Computed values

Crystal, Symmetry, Case, Theory, Remark, Result
Mg2Cd3S4Se, No. 160, "(11-20) slab, film 6.2 angstroms in thickness", MS-PBEl, doubtful: it includes the strain energy of another functional's geometry, surface energy 0.41 J m-2
Y8C3NS4, No. 166, "P replacing S (site 2 of 2), sublattice concentration 1/8", r²SCAN, -, lattice constant a 7.410 angstrom; c-axis length 18.94 angstrom; mean dopant–neighbour distance over the 6 closest atoms 2.776 angstrom; relative change in volume per atom 0.566 %